Calculated properties

formula; symmetry; case; functional; remark; surface energy σ [J m⁻²]
orthorhombic Zn3SSe2; #36; (100)-oriented surface, 17.6 Å thick film; revPBE; doubtful: it includes the strain energy of another functional's geometry; 0.25
trigonal ordered InAs0.5Sb0.5; #156; (11-20)-oriented surface, 8.9 Å thick film; RPBE; doubtful: it includes the strain energy of another functional's geometry; 0.21